Computed values

formula  system  theory  remark  lower limit of log10 of the uptake rate on Si3N4 over that on SiO2 (150 °C)  upper limit of log10 of the uptake rate on Si3N4 over that on SiO2 (150 °C)
amorphous Si3N4 with 4.3 NH2 and 4.3 NH per nm² versus amorphous SiO2 with 4.1 OH per nm²  initial uptake of Hf(NO3)4 with no inhibitor, precursor at 10 Pa  transition-state theory on optB88-vdW//r2SCAN+rVV10 (no better than guessing on published processes)  r2SCAN+rVV10 missed its lab check on sticking probabilities; first steps on ideal surfaces, not a film's selectivity; one patch of a glass that a learned potential made; the limits are for a further step that takes 1 s or no time; the slab has a lower form; this approach missed its lab check on selectivity; uptake on Si3N4 may be too high  0.0  1.5